First-principles data

| Compound | Space group | Theory | N(E) within ~0.2 eV of EF [states/eV per atom] |
|---|---|---|---|
| IrAl5 | P4/mmm | HSE06 | 0.271 |